First-principles data

At the HSE06+D3 level, C₆H₁₂N₂PdS₄ [P-1, No. 2] (under 1.5 GPa) shows a V/N of 10.3 Å^3/atom.
According to PET-MAD-S 1.6 (machine-learned potential), BaTaP₂ [R-3m, No. 166] has a V/N of 22.4 Å^3/atom.
According to r2SCAN, MoCrSb₄ [Cm, No. 8] (biaxially strained by +1.2% in the (001) plane) has a V/N of 22.2 Å^3/atom.
At the r2SCAN level, cubic perovskite cesium zinc trifluoride shows a V/N of 15.0 Å^3/atom.
At the HSE06+D3(BJ) level, C₃H₉ISn [P2₁/m, No. 11] (under 3 GPa) shows a V/N of 10.6 Å^3/atom.
According to MACE-MPA-0 (machine-learned potential), PtCoNiSi₆ [Imm2, No. 44] has a V/N of 14.2 Å^3/atom.
At the PET-OMat-S (machine-learned potential) level, AuMnO₂ [R-3m, No. 166] shows a V/N of 13.2 Å^3/atom.
According to HSE06, Mg2Ni10As3P [C2] (-1.5% biaxial strain in the (010) plane) has a V/N of 12.8 Å^3/atom.
According to PBEsol+SOC, LaY₃Ag₂ [P4/mmm, No. 123] (+2.4% uniaxial strain parallel to [110]) has a V/N of 26.5 Å^3/atom.
At the EAM (force field) level, Au₆Al [R-3, No. 148] (under 15 GPa) shows a V/N of 15.7 Å^3/atom.
According to PBEsol, MnFeCoPd [I-4m2, No. 119] (remark: not the ground state) has a V/N of 11.6 Å^3/atom.
According to r2SCAN, C₆Ge₃Si₅ [R3m, No. 160] has a V/N of 13.0 Å^3/atom.